Computed values

| crystal | symmetry | case | functional | remark | result |
|---|---|---|---|---|---|
| α-cristobalite SiO2(101) with 4.9 single silanols per nm² | - | etch step (*O)3SiF + CH3F(g) → (*O)2SiF2 + *OCH3 (CH3F breaking the Si-O back bond), 1.63 nm² cell | transition-state theory on HSE06-D3(BJ)//r2SCAN+rVV10 with a ωB97M-V cluster correction | r2SCAN+rVV10 missed its lab check on barriers | log10 of the forward rate per vacant site (s⁻¹) from the gas at a reactant partial pressure of 1 Torr and 25 °C -41.0; log10 of the forward rate per vacant site (s⁻¹) from the gas at a reactant partial pressure of 1 Torr and 250 °C -22.5; log10 of the forward rate per vacant site (s⁻¹) from the gas at a reactant partial pressure of 1 Torr and 600 °C -12.4; base-10 logarithm of the first-order rate constant in s⁻¹ for reaction of the adsorbed reactant at 25 °C -37.1; base-10 logarithm of the first-order rate constant in s⁻¹ for reaction of the adsorbed reactant at 250 °C -16.2; base-10 logarithm of the first-order rate constant in s⁻¹ for reaction of the adsorbed reactant at 600 °C -5.0 |
| N on O's site in amorphous Ga-Zn oxide (Ga:Zn = 1:2) | - | at an O site originally bonded to Zn at 1.95 Å, Zn at 1.97 Å, Zn at 2.00 Å, Zn at 2.02 Å | HSE06 (relaxed in HSE06) | a learned potential made the glass; not checked against measurements, and a related check on crystals missed; one site in one model | O vacancy filling energy relative to ½N2 (q = 0 empty, q = -1 filled, E_F at the CBM, negative if exothermic) -0.02 eV; O vacancy filling energy relative to ½N2 (q = +2 empty, q = -1 filled, E_F at the CBM, negative if exothermic) -0.54 eV |
| RhAl(110) slab with one Ta atom substituted at the Al site 2.2 Å below its Al/Rh-terminated surface | - | - | r2SCAN+rVV10 on rescaled rev-vdW-DF2 geometries | the same calculation in rev-vdW-DF2 missed its lab check on pure metals | substitution energy of Ta for Al relative to bulk Ta and bulk Al 1.12 eV; energy change on moving the impurity to this site from an equivalent site 4.3 Å below the surface -0.53 eV |
| zinc-blende SiC (3C, F-43m) with 3.12% P substitution on the C sublattice (1.5×10²¹ dopants/cm³) | - | non-SOC calculation, ordered array of neutral impurities, host at its undoped r2SCAN lattice constants | r2SCAN | the same calculation in HSE06 missed its lab check | theoretical shift in band-gap energy when the undoped host is given as many electrons, balanced by a uniform positive background charge -0.013 eV; optical mass m_opt with the donors replaced by host atoms and jellium at the same free-electron count 0.371 mₑ; unscreened free-carrier plasma energy of the undoped crystal with as many electrons and a uniform neutralising background 2.37 eV |
| [MoO2F(OH)3]3- (solvent: water) | - | octahedral, spin multiplicity 2 | B3LYP-D4/C-PCM with 12 explicit outer waters | - | average first-shell Mo–F distance 2.185 angstrom; mean Mo=O distance 1.796 angstrom; ⟨r(Mo–O_OH)⟩ 2.087 angstrom; count of donated hydrogen bonds to outer-sphere water 2; number of H-bonds accepted from outer-shell waters 12 |
| TaSi2 | P6222 | jump of one host Si atom into a neighboring Si vacancy, 2.55 Å jump with fractional vector 0.32, 0.16, 0.33 | r2SCAN | not checked against measurements | migration barrier 0.91 eV |
| Ge | Fd-3m | As on Ge's site at the extrinsic stacking fault on (111), q = 0, including its carrier, as in heavily doped material | r2SCAN (VASP) | - | V_rel (far from the fault) 7.4 Å3 |
| gaseous ZrF(NH2) | - | name: amidofluorozirconium | CCSD(T)//ωB97X-D3(BJ) | not checked against measurements | anion vertical electron detachment energy (VEDE) 0.95 eV |